We ran DD-r2SCAN on a Zn–H defect pair (Zn(Ga)–H(i)) in zinc-blende GaAs (in its lowest form at each charge) and found that its relaxation volume in charge state 0 is 9.7 Å^3, its dE_f/dε for biaxial strain in the (001) plane, tension positive, q = 0 is -52 meV/%, its strain sensitivity of the defect formation energy under [110] uniaxial tensile stress, signed minimum over orientations (q = 0) is -32 meV/% and its highest slope of formation energy vs. tensile strain among defect orientations, uniaxial stress along [110], charge 0 is -19 meV/%. We ran DD-r2SCAN on a Mg–N defect pair (MgZr–NO) in monoclinic ZrO2 (in its lowest form at each charge) (remark: not checked against measurements) and found that its relaxation volume in charge state 0 is 1.8 Å^3. We ran r²SCAN on an Ag-on-Si substitution (AgSi) in zinc-blende SiC (in its lowest form at each charge) (remark: not checked against measurements) and found that its relaxation volume in charge state 0 is 8.6 Å^3, its dE_f/dε for biaxial strain in the (001) plane, tension positive, q = 0 is -165 meV/% and its dE_f/dε (uniaxial stress ∥ [110], tensile ε > 0, q = 0) is -88 meV/%. When a Zr–Zr defect pair (ZrY–ZrY) in C-type Y2O3 (in its lowest form at each charge) is calculated with HSE06 (remark: not checked against measurements), the ΔV_rel (q = -1, E_F = E_V) is -5.2 Å^3 and the defect relaxation volume in charge state -1 at E_F = E_CBM is -9.9 Å^3. We ran DD-r2SCAN on a Hf–O defect pair (Hf(Si)–O(i)) in low quartz (SiO2) (in its lowest form at each charge) (remark: not checked against measurements) and found that its ΔV_rel (q = -1, E_F = E_V) is 32.5 Å^3 and its defect relaxation volume in charge state -1 at E_F = E_CBM is 11.8 Å^3. We ran HSE06 on a S–Sn defect pair (SO–SnHf) in monoclinic HfO2 [P2_1/c, No. 14] (in its lowest form at each charge) (remark: not checked against measurements) and found that its relaxation volume in charge state 0 is 8.1 Å^3, its dE_f/dε for biaxial strain in the (001) plane, tension positive, q = 0 is -214 meV/% and its dE_f/dε (uniaxial stress ∥ [100], tensile ε > 0, q = 0) is -35 meV/%. We ran r²SCAN on interstitial K (K(i)) in hafnon (HfSiO4) (in the lowest form on its migration path) (remark: not checked against measurements) and found that its ΔV_rel (q = +1, E_F = E_V) is 15.0 Å^3 and its defect relaxation volume in charge state +1 at E_F = E_CBM is 19.0 Å^3. When a Ga–Te defect pair (GaSi–TeSi) in diamond cubic Si (in its lowest form at each charge) is calculated with HSE06, the ΔV_rel (q = +1, E_F = E_V) is 16.0 Å^3, the defect relaxation volume in charge state +1 at E_F = E_CBM is 13.2 Å^3, the gradient of formation energy against tensile biaxial strain, (001) plane, charge +1, p-type limit (E_F at VBM) is -123 meV/%, the strain sensitivity of the defect formation energy under [110] uniaxial tensile stress, signed minimum over orientations (q = +1, Fermi level at VBM) is -60 meV/% and the max. dE_f/dε over orientations (uniaxial stress ∥ [110], tensile ε > 0, q = +1, E_F = E_VBM) is -56 meV/%. When a C–Ga defect pair (CO–GaHf) in ordered Hf0.5Zr0.5O2 [Pc, No. 7] (an ordered alloy, in its lowest form at each charge) is calculated with r²SCAN (remark: not checked against measurements), the ΔV_rel (q = +3, E_F = E_V) is 7.8 Å^3, the defect relaxation volume in charge state +3 at E_F = E_CBM is 14.1 Å^3, the gradient of formation energy against tensile biaxial strain, (001) plane, charge +3, p-type limit (E_F at VBM) is -243 meV/% and the dE_f/dε (uniaxial stress ∥ [100], tensile ε > 0, q = +3, E_F = E_VBM) is -197 meV/%. We ran DD-r2SCAN on S on N's site next to S on N's site in wurtzite AlN [P63mc] (in its lowest form at each charge) (remark: the pair may not be bound; not checked against measurements) and found that its ΔV_rel (q = +1, E_F = E_V) is 26.5 Å^3, its defect relaxation volume in charge state +1 at E_F = E_CBM is 33.5 Å^3, its gradient of formation energy against tensile biaxial strain, (001) plane, charge +1, p-type limit (E_F at VBM) is -400 meV/%, its strain sensitivity of the defect formation energy under [100] uniaxial tensile stress, signed minimum over orientations (q = +1, Fermi level at VBM) is -144 meV/% and its max. dE_f/dε over orientations (uniaxial stress ∥ [100], tensile ε > 0, q = +1, E_F = E_VBM) is -139 meV/%. We ran r²SCAN on a C–Cl defect pair (CAl–ClO) in corundum (Al2O3) (in its lowest form at each charge) (remark: not checked against measurements) and found that its ΔV_rel (q = +2, E_F = E_V) is 14.9 Å^3, its defect relaxation volume in charge state +2 at E_F = E_CBM is 30.8 Å^3, its gradient of formation energy against tensile biaxial strain, (001) plane, charge +2, p-type limit (E_F at VBM) is 2 meV/%, its strain sensitivity of the defect formation energy under [100] uniaxial tensile stress, signed minimum over orientations (q = +2, Fermi level at VBM) is -36 meV/% and its max. dE_f/dε over orientations (uniaxial stress ∥ [100], tensile ε > 0, q = +2, E_F = E_VBM) is 67 meV/%. We ran HSE06 on interstitial Cr in MgO [Fm-3m] (in the lowest form on its migration path) (remark: not checked against measurements) and found that its ΔV_rel (q = +1, E_F = E_V) is 28.0 Å^3 and its defect relaxation volume in charge state +1 at E_F = E_CBM is 38.3 Å^3.